Compound, Space group, System, Functional, Remark, Specific surface energy [J m-2], lab value
AgNaO(110), #139, 13.2 Å slab, PBE+D3, doubtful: it includes the strain energy of another functional's geometry, 0.59, -
hexagonal WC(11-20), #187, 8.8 Å slab, PW91, doubtful: it includes the strain energy of another functional's geometry, 3.74, WC (P-6m2): mean surface energy = 2.8 J/m²
AlTlSSe(11-20), #160, 7.3 Å slab, LDA, -, 0.33, -
Ca2Sn, Pnma, "(001) surface, 14.4 Å film", PBE+D3(BJ), doubtful: it includes the strain energy of another functional's geometry, 1.16, -
MoW₂(110), #67, 3.8 Å slab, PBE, doubtful: it includes the strain energy of another functional's geometry, 3.23, -
Cd₂MgO₃(11-20), #156, 8.7 Å slab, PET-MAD-S 1.6+D3(BJ) (machine-learned potential), -, 1.14, -
Cu3Au-type PtCu₃(111), -, 6.4 Å slab, PET-OMat-S (machine-learned potential), -, 1.49, -
B2 CoAl, Pm-3m, "(110) surface, 6.0 Å film", PBE, -, 2.18, -